Simulation summary

| Crystal | Symmetry | System | Theory | Result | expt. |
|---|---|---|---|---|---|
| aluminum phosphide | P63mc | - | r2SCAN+rVV10 | calculated min. direct gap 3.02 eV | AlP (phase not stated): smallest direct gap = 3.62 eV (77 K) |
| KMgAlAs2 | P2/m | - | HSE06 hybrid DFT | calculated bandgap 1.7 eV | - |
| Hf2CCl2 | P-3m1 | - | r2SCAN+D4 | average volume per atom 18 Å3/atom | - |
| RaAg2GeS4 | I222 | - | r2SCAN meta-GGA | bulk elastic modulus 37 GPa | - |
| boron antimonide | F-43m | - | HSE06 with spin-orbit coupling | calculated bandgap 1.1 eV | - |
| BaAlN | P4/nmm | - | vdW-DF3-opt2 | E_form -0.7 eV per atom | - |
| Be2AlCN | R3m | temperature: 300 | r2SCAN meta-GGA | LTC in the direction of easiest heat flow at 300 K from the phonon Boltzmann equation at the r2SCAN level 52.15 W/m-K; κL (avg., isotopically pure, 300 K, r2SCAN-BTE) 50.14 W/m-K; fractional four-phonon contribution to the inverse lifetime of heat-carrying phonons at 300 K from Boltzmann transport theory at the r2SCAN level 2.8 %; phonon mean free path at which the normalized cumulative κL reaches 0.5 (BTE with r2SCAN, T = 300 K) 72.5 nm; r2SCAN phonon thermal conductivity in the a direction at 300 K from Boltzmann transport theory 52.15 W/m-K; κ_lat,b (300 K, BTE, r2SCAN) 52.15 W/m-K | - |
| Rb2AgVSe4 | Fddd | - | r2SCAN+rVV10 | E_form -1.0 eV per atom | - |